Computed values

At the r2SCAN + defect scattering theory level, B substituting for Ni (B_Ni) in NiAl [Pm-3m] (remark: not checked against measurements) shows a Δρ0/c in the dilute limit of 5.15 μΩ cm per at.%.
At the DD-r2SCAN level, Be substituting for Ga (Be_Ga) in β-Ga2O3 (in its lowest form at each charge) (remark: the supercell may bias an open shell's anisotropy; not checked against measurements) shows an algebraically smallest eigenvalue of Pij, the elastic dipole tensor, in the 0 charge state (positive if the crystal expands) of -9.6 eV, a median of the three elastic dipole tensor eigenvalues for the defect with charge 0 (positive when the crystal tends to expand) of -8.0 eV and a largest principal value of the elastic dipole tensor in charge state 0 (positive for lattice expansion) of -4.2 eV.